First-principles data

CuHf$_{2}$As$_{4}$ (P$\bar{4}$m2, tetragonal), silver substituting for copper, 1 in 4
functional: SevenNet-0 (machine-learned potential)
substitution energy: 0.4 eV

Re$_{3}$UO$_{12}$ (Im$\bar{3}$m, cubic)
functional: PBEsol+U
remark: doubtful: it includes the strain energy of another functional's geometry
energy of mixing from UO3 and ReO3 in the Pm-3m structure: 135.0 meV/atom

Re$_{2}$Mo$_{3}$S$_{7}$Te$_{3}$ (Cm, monoclinic), sheet, 1 layer
functional: rVV10
remark: doubtful
electron affinity: 5.0 eV

Pd$_{3}$YBa$_{2}$Sb$_{4}$ (C222, orthorhombic), tin substituting for antimony (site 2 of 3), 1 in 12
functional: PET-OMat-S (machine-learned potential)
substitution energy: 0.1 eV

Pt$_{3}$Ru$_{2}$ (R$\bar{3}$m, rhombohedral)
functional: PBEsol
density of states within about 0.2 eV of the Fermi level: 1.039 states/eV per atom
shear modulus (Hill average): 122.1 GPa
Young's modulus (Hill average): 323.3 GPa
elastic constant C11: 548.3 GPa
elastic constant C12: 217.6 GPa
elastic constant C13: 181.8 GPa

La$_{2}$Mg (Cmcm, orthorhombic)
functional: r2SCAN
volume: 34 Å³/atom

CdZn4Te5 (Cm), (010) surface, 8.7 Å film
functional: PBEsol
surface energy: 0.3 J/m2

HfTa2NbC4 (R3m), (11-20) surface, 6.3 Å film
functional: r2SCAN
work function: 3.9 eV

Al$_{3}$InP$_{2}$As$_{2}$ (P3m1, trigonal), neutral vacant arsenic site (next to 3 Al and 1 In), 72-atom cell
functional: AK13
remark: doubtful
net spin moment of the cell: 1.001 μB

MoHf$_{2}$O$_{6}$ (P$\bar{1}$, triclinic), iron substituting for molybdenum, 1 in 4
functional: PBEsol
lattice constant a: 3.276 Å
lattice constant b: 4.069 Å
lattice constant c: 7.824 Å
mean distance from the doped site to its 6 nearest neighbours: 2.121 Å
change in volume per atom: -0.243 %

CoAgRb$_{2}$Cl$_{6}$ (10$\bar{1}$0) (P$\bar{3}$m1, trigonal), 11.8 Å film
functional: HSE06
electron affinity: 3.3 eV

Ta2CuPtPd12 (I4/mmm)
functional: r2SCAN
volume: 15 Å³/atom

Cr$_{2}$GaKO$_{8}$ (C2/m, monoclinic), neutral vacant chromium site, 36-atom cell
functional: HSE06
computed widest gap near the Fermi level: 3.017 eV
computed gap between filled and empty levels: 3.017 eV
net spin moment of the cell: 2 μB
largest spin moment on one atom: 0.837 μB

W5Cr (C2/m), (110) surface, 8.9 Å film
functional: r2SCAN
density of states within about 0.2 eV of the Fermi level: 0.691 states/eV per atom

TlPO3 (P21/c), (001) surface, 12.1 Å film
functional: r2SCAN+rVV10
computed smallest direct gap: 4.460 eV

In$_{2}$AgSc$_{3}$ (P4/mmm, tetragonal), neutral vacant scandium site (12-fold site), 24-atom cell
functional: HSE06
density of states within about 0.4 eV of the Fermi level: 0.582 states/eV per atom

AlAu$_{2}$Mg (I4/mmm, tetragonal)
functional: r2SCAN
density of states within about 0.4 eV of the Fermi level: 0.251 states/eV per atom

wolframite-type TaScO$_{4}$ (110), 11.0 Å film
functional: PBEsol
ionization potential: 6.6 eV

Cu$_{3}$CoAlTa (R3m, rhombohedral)
functional: r2SCAN
volume: 13 Å³/atom

MoNbTa$_{2}$Se$_{8}$ (P$\bar{6}$m2, hexagonal), vanadium substituting for niobium, 1 in 4
functional: HSE12
net spin moment of the cell: 2.037 μB
largest spin moment on one atom: 1.862 μB

RhTi$_{3}$ (Cmcm, orthorhombic), zirconium substituting for titanium (site 1 of 2), 1 in 24
functional: r2SCAN
substitution energy: 0.6 eV

Pd$_{5}$ScSi (P4/mmm, tetragonal), lead substituting for silicon, 1 in 4
functional: SevenNet-l3i5 (machine-learned potential)
substitution energy: 2.8 eV

Zr4NiP (P4/mcc)
functional: HSE06
density of states within about 0.4 eV of the Fermi level: 0.640 states/eV per atom

SnGeS$_{2}$Se$_{2}$ (P3m1, trigonal), neutral selenium-on-sulfur antisite (next to 3 Ge), 24-atom cell, from the pure elements
functional: rVV10
formation energy: 0.2 eV